When the band of the Hf-Cl stretch of Cl bonded to Hf and La (one mode per cell) at the reacting site after the step HfCl4 → HfCl3* + Cl* on bare hexagonal La2O3(0001) (1.2 nm² cell) is calculated with PBEsol (remark: such values missed their lab check in r2SCAN+rVV10; other bonds also changed, which the equation doesn't show; the product may have lower forms), the wave number (harmonic) is 301 cm^-1.

We ran PBEsol with a finer k-mesh on r2SCAN+rVV10 geometries on a ferroelectric o-phase (Pca21) Hf0.5Zr0.5O2 (001) layer between two grounded Mo (110) contacts (8 cation planes thick, ordered alloy, bcc Mo strained to fit the film, abrupt single-domain model, polarization counted from cubic fluorite, with 1/6 O removed for each outermost cation at its top interface, at the bottom electrode) (remark: the same calculation in r2SCAN+rVV10 missed its lab check; includes any change in the interface's bonding) and found that its change in electron Schottky barrier height on polarization reversal (P away from minus toward the electrode) is 0.05 eV.

We ran HSE06 on Cr at the Ti position (Cr_{Ti}) in antiferrodistortive O3SrTi (charge 0, spin 1, about C1 symmetry, nucleus: O with 1 Ti at 1.89 Å, 1 Cr at 2.01 Å and 2 Sr at 2.65 to 2.67 Å, 2.01 Å from the atom with the most spin) (remark: some of the distortion may be the host's own) and found that its p-orbital spin population in the atom's PAW sphere is -0.008 electrons.

We ran r2SCAN on W diffusion by exchange with a vacancy in cubic Au (space group Fm-3m) (occupying the Au lattice site, associated with a missing Au atom) (remark: not checked against measurements) and found that its activation energy for migration in three dimensions is 1.48 eV, its highest saddle-point energy for solute jumps, relative to the most stable solute–vacancy pair is 1.48 eV and its vacancy–solute binding energy, positive for attraction is 0.08 eV.

When one Pd adatom at the triangular-microfaceted B step of the Hf(0001) surface is calculated with PBEsol (remark: the same calculation in r2SCAN+rVV10 missed its lab check on barriers), the diffusion barrier for hops on the terrace above the step is 0.249 eV, the Ea for hopping along the step foot is 0.121 eV, the step-down diffusion barrier via the hopping mechanism, relative to the upper-edge site is 1.389 eV, the excess energy of the hop-down transition state over the terrace-hop transition state is 1.139 eV, the step-edge exchange barrier for downward transport, referenced to the adatom at the upper edge is 0.685 eV and the Ehrlich–Schwoebel barrier for exchange (step-descent saddle energy minus terrace saddle energy) is 0.435 eV.

We ran transition-state theory on HSE06-D3(BJ)//r2SCAN+rVV10 with a ωB97M-V cluster correction on the etch step (*O)SiF3 + CF3(g) → *O• + SiF3(CF3)(g) (CF3• breaking the last Si-O back bond, from the Si side; once the site has reacted with 2 HF) on amorphous SiO2 with 4.1 F per nm² (at a site where one Si atom starts bonded to F at 1.56, F at 1.57, F at 1.57, O at 1.60 Å, 1.45 nm² cell) (remark: r2SCAN+rVV10 missed its lab check on barriers; a lower path may exist; one patch of a glass that a learned potential made; one site of one small amorphous model; semilocal DFT tends to lower or remove radicals' barriers; the surface is metastable, as it has a lower form) and found that its log10 r (r in s⁻¹ per free site) from the gas phase at 1 Torr, 25 °C is -55.9, its log10 r (r in s⁻¹ per free site) from the gas phase at 1 Torr, 250 °C is -31.8, its log10 r (r in s⁻¹ per free site) from the gas phase at 1 Torr, 600 °C is -18.8 and its log10 of the rate coefficient in s⁻¹ for crossing the activation barrier from the adsorbed state, 25 °C is -47.1.

When decohesion at a (10-10) layer of manganese atoms substituting for tantalum in hexagonal NTa (space group P-6m2) (WC-type structure, 2.95 Mn per nm² or 1 per 4 primitive cells of the plane, neutral cell, cut between atomic planes 1.70 Å apart, with N outermost on one side and Ta on the other, with Mn on the relaxed surface after cleaving) is calculated with r2SCAN (remark: r2SCAN probably overstates the clean faces' magnetism; the clean faces are a reconstruction, which may need heat to form), the vacuum work function (of the face with Mn, on the side cut with Ta outermost) is 3.97 eV.

We ran r2SCAN-D4/SMD//B3LYP-D4 on the aqueous-phase peracetic acid oxidation of the Ge-Si bond in a GeH2F-SiH3 cluster representing SiGe (3 extra explicit H2O, [etchant] = 1 M, multistep oxidation pathway) (remark: this method missed its lab check; the change with temperature is unreliable; ωB97M-V's barriers for Ge and SiGe are far above those from measured etch rates) and found that its decadic logarithm of the Eyring–Polanyi rate per bond in s⁻¹ at 80 °C with etchant at 1 mol dm⁻³ is -0.2.

We ran BEEF-vdW on rev-vdW-DF2 geometries on an ordered monolayer of the thiol C4H10S (R-SH → RS* + ½ H2, R = butyl) on Pd(111) (clean surface) (remark: not checked against measurements; r2SCAN+rVV10's magnetism here may be an artefact; a small difference, which magnifies errors) and found that its differential reaction energy per molecule from 3.81 to 4.36 molecules/nm² (negative = favorable) is -0.5 eV and its differential reaction energy per molecule from 4.36 to 5.09 molecules/nm² (negative = favorable) is -0.7 eV.

We ran PBEsol ΔSCF on r2SCAN geometries on an O atom (bonded to 3 Hf at 2.01 to 2.22 Å; 2.9 Å from the defect's centre; 4.8 Å into the monoclinic HfO2(001) from the electrode's outer plane) at Cl on O's site (2.2 Å into the monoclinic HfO2(001) from the electrode's outer plane) in a stack of monoclinic HfO2(001) between Ti3AlC(001) electrodes (remark: atoms' shifts narrowly missed their lab check; one small model of the interface; the stack's own moments are left out; the oxide's binding energies are probably too high) and found that its O 1s core-electron binding energy (CEBE) from the Fermi level, with one-line calibration to experiment is 531.45 eV.

When the TiSi2(111) surface reaction Si2H6* → SiH3SiH2* + H* (C54 structure, Si-terminated slab, 5.9 at./nm² of preadsorbed I) (surface cell area 1.36 nm²) is calculated with r2SCAN+rVV10//rev-vdW-DF2 (remark: the same calculation in rev-vdW-DF2 missed its lab check on clean surfaces' barriers; the surface itself rearranges; the layer rearranges into a higher form than its reference, and a lower one may exist; the layer has a lower arrangement that the search missed), the reverse activation barrier from the separately adsorbed products is 0.81 eV.

We ran PBEsol on r2SCAN+rVV10 geometries on a free-standing (100) film of 6 cation layers cut from polar orthorhombic (Pca21) Hf0.5Zr0.5O2 (polar axis c, Hf and Zr in alternate planes, with 2 NH3 taken up on each face per 26 Å² cell) (remark: not checked against measurements; the bare film is only metastable) and found that its reaction energy per NH3 taken up by the bare film (negative if exothermic) is -0.876 eV.